Simulation summary

amorphous Ge30As10Te60
functional: r²SCAN+rVV10
remark: a learned potential made the glass
density ρ: 5.295 g cm⁻³
Young modulus: 21.7 GPa
CN_avg: 2.72
average bond length d_avg: 2.650 Å
energy of formation ΔEf: 0.0643 eV per atom

amorphous In66Ga26Sn8 oxide
functional: r²SCAN with HSE06's shift
remark: a learned potential made the glass
optical constant n at 633 nm: 2.078